Computed values

Compound  Space group  Method  Result
orthorhombic Ir2W  Immm  r2SCAN  cell volume per atom 15 Å^3/atom
cubic PtSi53 (311)  F-43m  r2SCAN  surface energy per unit area 1.6 J/m²
H3CO–Si(NH)–O–Si(NH)–CN surface dimer at +1.5% strain  -  PBE  strain and steric energy 1.45 eV per dimer; ionization energy EI 5.46 eV
K2YNpO6  Fm-3m  r2SCAN  magnetic moment per atom 0.0 μB per atom
+1.5%-strained HO–Si(NH)–O–Si–OCH3 dimer surface  -  PBE  strain and steric energy 0.36 eV per dimer; ionization energy EI 4.53 eV
monoclinic BaS3Sb  P21/c  r2SCAN+rVV10  mass density 4.28 g/cm³; energy relative to the most stable decomposition products 32 meV per atom; E_coh 4.05 eV atom⁻¹
tetragonal AsPZr  P4/nmm  LDA  ΔEf -1.0 eV atom⁻¹
AlP, doped with 10^16.4 cm⁻³ Cd, grown at 550 °C with anion share 0.8 and 10^−3.5 bar of hydrogen, annealed at 350 °C  -  Ours   (r2SCAN)  log₁₀ of the free-hole density nh in cm⁻³ 16.01; decimal logarithm of the solubility in atoms per cubic centimetre 17.24; supersaturation of the dopant -0.270 eV